Computed values

crystal; method; remark; result
tellurium diffusion along the Σ5 (310)[001] symmetric tilt grain boundary in fcc rhodium; GGA-PBEsol; the same calculation in r2SCAN missed its lab check; [1-30] diffusion activation energy, migration plus any defect formation 1.93 eV
S diffusion along the Σ27 (115)[1-10] symmetric tilt grain boundary in fcc Cu; r2SCAN meta-GGA; this method missed its lab check; "[1-10] diffusion activation energy, migration plus any defect formation 0.74 eV; [55-2] diffusion activation energy, migration plus any defect formation 1.13 eV; activation energy in the easiest direction minus the bulk value -0.73 eV; activation energy of the triple product sδD_gb minus that of bulk diffusion (easiest direction) -1.07 eV"